Calculated properties

HSE06 ΔSCF on r2SCAN geometries predicts that an In atom (neighbours O at 2.07, 2.09, 2.14, 2.15 and 2.24 Å; nearest metal Zn at 2.92 Å; 2.34 Å from the defect) at an O vacancy (charge +2; the missing O was bonded to 2 In and 1 Zn; nearest metals Zn at 2.3 Å, In at 2.3 Å, In at 2.5 Å, Zn at 3.0 Å and Zn at 3.1 Å) in In-Zn-O in the amorphous phase (In:Zn at. ratio 5:1) (remark: not checked against measurements; a learned potential made the glass; without the cell's charged background, about 0.2 eV higher per unit of positive charge) has an indium 3d core-level binding energy minus its mean value in the film without defects of 0.39 eV.
HSE06 ΔSCF on r2SCAN geometries gives an In atom (neighbours O at 2.08, 2.11, 2.14 and 2.33 Å; H at 1.81 Å; nearest metal In at 3.28 Å; 1.81 Å from the defect) at an O vacancy holding two H (charge 0; as two H on metals; the missing O was bonded to 4 In; nearest metals In at 2.0 Å, In at 2.2 Å, In at 2.3 Å, In at 2.4 Å and In at 3.3 Å) in amorphous In2O3 (remark: not checked against measurements; a learned potential made the glass) an indium 3d core-level binding energy minus its mean value in the film without defects of -0.17 eV.